Simulation summary

formula & symmetry & system & method & result \\
\hline
Mg4HfN4 & P-43m & - & G0W0 from r2SCAN & G₀W₀ onset energy for fast impact ionization by hot electrons 6.9 eV; computed G₀W₀ bandgap E$_g$ entering the impact ionisation rates 3.89 eV; onset of fast hole impact ionization (II) in one-shot GW 12.6 eV; G0W0 electron lifetime at 15 eV above the CBM 0.71 fs \\
scandium iridium hydride (ScIr$_3$H) & Pm$\bar{3}$m & - & r²SCAN & formation energy from the elements -0.5 eV atom⁻¹ \\
K$_2$AuGa intermetallic & R3m & - & r2SCAN+rVV10 & net spin moment 0.0 μB/atom \\
indium telluride (InTe$_3$) & Im$\bar{3}$m & - & r2SCAN+rVV10 & plasma frequency for light polarized along a 7.36 eV; ω$_p$ (E ∥ b) 7.36 eV; c-axis plasma frequency 7.36 eV; max. eigenvalue of the ω$_p$ tensor 7.36 eV \\
Rb$_2$GaAlSn$_4$ intermetallic & P2$_1$ & (301) surface & r²SCAN & specific surface energy 0.4 J m⁻² \\
Cu2GaRhO4 & P-3m1 & temperature: 300, mass of: Ga, mass: 102.9 & Boltzmann equation in the hybrid HSE06, with Ga's mass set to 102.9 & relative coherence contribution to the lattice thermal conductivity at 300 K (BTE, HSE06, mass of one element modified) 0.54 %; proportion of heat-carrying phonon scattering due to 4-phonon interactions at 300 K (Peierls-Boltzmann equation, HSE06 hybrid functional, one element assigned a different mass) 9.1 %; median mean free path for heat conduction at 300 K from the phonon Boltzmann equation with HSE06 and a modified mass for one element 131.6 nm; lattice thermal conductivity along the a axis at 300 K from the Boltzmann transport equation using HSE06, with the mass of one element altered 32.80 W m⁻¹ K⁻¹; BTE-calculated LTC along the b axis at 300 K using the HSE06 hybrid functional with one element assigned a different mass 32.80 W m⁻¹ K⁻¹; c-axis lattice thermal conductivity κ$_l$ at T = 300 K from Boltzmann transport with the HSE06 hybrid functional and a modified mass for one element 40.36 W m⁻¹ K⁻¹ \\
yttrium copper oxide (Y$_6$Cu$_{11}$O$_{24}$) & P$\bar{1}$ & - & Boltzmann equation in r2SCAN+U & relative contribution of phonon coherences to the lattice thermal conductivity at 300 K (BTE, r2SCAN+U) 4.00 %; mean relative phonon linewidth at 300 K (r2SCAN+U) 0.9 % \\
Li2ScZr4Se8 & C2/m & - & r²SCAN & volume 21 Å^3/atom \\